Computed values

cubic magnesium oxide (No. 225) was studied in PBE, where its formation energy equals -2.73 eV/atom. Experimentally, it has a formation enthalpy of -601.7 kJ/mol (periclase, 298 K, coarse crystals). Within PBEsol, monoclinic TiVGeSi3 (No. 5) is found to have a formation energy of -0.54 eV/atom. the rhombohedral ordered Sc0.75In0.25N(11-20) surface (No. 166) (6.5 Å thick) was studied in PBE, where its surface energy per unit area equals 2.09 J/m^2. Within SCAN, the (111) surface of antifluorite Mg2Ge (Fm-3m) (18.4 Å film) is found to have a CBM depth below vacuum of 2.71 eV. Within r2SCAN, a substitutional Cl impurity at the C site (next to 3 Hf and 3 Zr) in trigonal Hf2ZrC3 (No. 164) (substitution level 1/12) is found to have an electronic DOS in a window of about ±0.4 eV centered on the Fermi energy of 0.166 states/eV per atom. Pd4Te5Se3 (P3m1) was studied in PBEsol, where its electronic DOS in a window of about ±0.4 eV centered on the Fermi energy equals 0.454 states/eV per atom and its PdTe2–PdSe2 mixing energy (P-3m1 endmembers as reference) equals 2.712 meV per atom. Within PBE, KNaBi8O12I2 (Immm) is found to have an electron band mass of 0.34 m₀. trigonal La3TiAl2O9 (No. 164) was studied in SevenNet-0 (machine-learned potential), where its formation energy equals -3.29 eV/atom. Within LDA, trigonal TiPd2Te4Se2 (No. 156) is found to have an electronic DOS in a window of about ±0.2 eV centered on the Fermi energy of 0.527 states/eV per atom. Within LDA, rhombohedral Sn2Si3C2Ge3 (No. 160) is found to have a lattice parameter a of 3.701 Å, a lattice constant c of 46.84 Å, a theoretical density of 5.052 g cm⁻³, a mean nearest-neighbour distance of 2.183 Å and a closest atom–atom distance of 1.884 Å. monoclinic MnBiSe2I (No. 12) was studied in PBE (remark: doubtful: it includes the strain energy of another functional's geometry), where its formation energy equals -0.41 eV/atom. Within PBE, a two-dimensional (2D) nanosheet of ScSb3Te6 is found to have a mean nearest-neighbour distance of 2.986 Å, a geometric thickness (center to center of the outermost atoms) of 7.542 Å, a lattice parameter a of 8.546 Å, an average distance from Sc to its 6 nearest neighbors of 2.990 Å and an average distance from Sb to its 6 nearest neighbors of 3.095 Å. Within MACE-MPA-0 (machine-learned potential), IrNiSi2 (Pmm2) is found to have a mean atomic volume of 12.6 Å³ per atom. the orthorhombic ScNbB2(100) surface (No. 31) (4.7 Å thick) was studied in PBE, where its mean nearest-neighbour distance equals 2.051 Å, its slab thickness d between the centres of the outermost atoms equals 3.483 Å and its closest atom–atom distance equals 1.732 Å. A two-dimensional (2D) nanosheet of trigonal ordered GaTe0.5Se0.5 (No. 164) (3 monolayers) was studied in PBE+D3 (remark: doubtful), where its CBM depth below vacuum equals 3.80 eV. Within r2SCAN, the (010) surface of CuAl3 (C2/m) (5.6 Å film) (remark: doubtful: it includes the strain energy of another functional's geometry) is found to have a surface energy per unit area of 1.08 J/m^2.